{"formula": "amorphous InGa3Zn2O8 with an amorphous HfO2 overlayer", "case": "Ga atom (bonded to 5 O at 1.82 to 2.03 Å; 4.1 Å from the defect's centre; 2.2 Å into the amorphous InGa3Zn2O8 from the interface) at C on O's site with added H (charge +4; spin moment 1 μB; 1.0 Å into the amorphous InGa3Zn2O8 from the interface) in a stack", "xc": "PBEsol ΔSCF on HSE06 geometries", "remark": "atoms' shifts narrowly missed their lab check; one small model of the interface; the mean of any spin-split line; includes a wider rearrangement of the stack; atoms move off their sites; a lower structure may be missing", "core-level Ga 2p binding-energy shift (relative to the mean line inside the amorphous InGa3Zn2O8 without the defect) [eV]": -0.06}
{"formula": "polar orthorhombic (Pca21) Hf0.5Zr0.5O2 with Nd on 12.5% of the cation sites and compensating vacancies on 3.12% of the O sites", "case": "stress-free, one quasi-random Hf14Zr14Nd4O62 cell, uniform polarization reversal with oxygen crossing the cation planes, through Pbcm", "xc": "r²SCAN+rVV10", "remark": "4f levels left out", "volume per cation site (at the transition state) [Å³]": 34.18, "theoretical band gap (at the transition state) [eV]": 3.7}